crystal & case & theory & remark & Gibbs free energy of reaction at 500 K and 1 bar [kJ mol⁻¹] & Gibbs free energy of reaction at 700 K and 1 bar [kJ mol⁻¹] \\
\hline
gas-phase reaction [Lu(OMe)3]2 → 2 Lu(OMe)3 & - & ωB97M-V//PBE0-D3(BJ) & not checked against measurements & 183 & 142 \\
gas-phase reaction InH3(py) → InH3 + pyridine & py: pyridine & ωB97M-V//PBE0-D3(BJ) & this method missed its lab check & 13 & -14 \\